We ran HSEsol+SOC on W2Ru5Ir (Amm2) and found that its computed band-gap energy is 0.00 eV.

When HgPb$_{2}$S$_{4}$Sn (C2/m) is calculated with hybrid DFT (HSE06), the computed band-gap energy is 0.50 eV.